| Crystal | Symmetry | System | lab value | Functional | Remark | Result |
|---|---|---|---|---|---|---|
| Ta2Cl | C2/m | - | - | PBEsol | - | bulk modulus B 129 GPa |
| ZnCaO2 | Cm | - | - | PBE | - | calculated Eg^dir 1.900 eV |
| huntite-type Fe3LaB4O12 | - | under biaxial strain of +1.5% in the (0001) plane | - | r²SCAN | not the ground state; doubtful: two programs disagree under PBEsol | directionally averaged hole effective mass (harmonic mean) 2.501 m₀ |
| SrBa2SeO6 | Fm-3m | - | - | r²SCAN | - | cell volume per atom 14.8 Å^3/atom |
| InCuBr4 | C2/m | under 0.5 GPa | - | PBE+D3(BJ) | - | cell volume per atom 26.1 Å^3/atom |
| SnSi11 | P3m1 | - | - | r²SCAN | - | lattice parameter along the a axis 3.890 angstrom; length of lattice vector c 19.38 angstrom; ρ_calc 2.797 g/cm³; mean nearest-neighbour distance 2.378 angstrom; shortest Si–X distance (X in the first shell) 2.346 angstrom; maximum first-shell bond length around silicon 2.592 angstrom |
| cubic hafnium oxide | - | - | HfO2 (phase not stated): band gap 6.0 eV | HSE06@PBE | - | calculated electronic band gap 5.63 eV |
| ZrGe | Fm-3m | - | - | LAK | - | electronic density of states near the Fermi level (within about 0.2 eV) 0.221 states/eV per atom; Fermi velocity averaged over the Fermi surface 5.078 10⁵ m/s |
| Sc3Y2N5 | C2/m | - | - | PBE | - | ΔEf -1.78 eV atom⁻¹ |
| Fe2RuBiO6 | R3 | under 5 GPa | - | PBEsol | not the ground state | relative volume change -4.391 % |
| GeY2Sb2Te7 | P3m1 | - | - | rVV10 | - | directionally averaged hole effective mass (harmonic mean) 0.324 m₀ |
| LiAuGa2 | Fm-3m | - | - | LDA | without LO-TO splitting | highest Γ-point phonon frequency 303 1/cm |